- Cu2HfSc [Fm-3m, #225]: r2SCAN nearest neighbours (Hf–Cu) 2.79 Å, nearest neighbours (Sc–Cu) 2.79 Å
- PuPb2O5 [C2/m, #12]: r2SCAN+U energy above hull 122 meV/atom, density 9.02 g/cm³
- BiLuO3 [R-3, #148]: r2SCAN field gradient Vzz (Lu) 6.09 ×10²¹ V/m², field gradient's asymmetry (Lu) 0.00, quadrupole coupling size (Lu) 514 MHz, highest NQR line (Lu) 110 MHz, field gradient Vzz (Bi) -31.8 ×10²¹ V/m², field gradient's asymmetry (Bi) 0.00
- Co9ZrLa2 [R-3m, #166]: r2SCAN states at the Fermi level 0.95 per eV per atom